Compound; Symmetry; Method; Modulus of rigidity [GPa]; Elastic modulus [GPa]
monoclinic CrAsO4; No. 14; GGA-PBE; 118; 296